According to PBE0@PBE, Cd<sub>2</sub>ZnS<sub>3</sub> in #156 has a calculated band gap of 2.85 eV.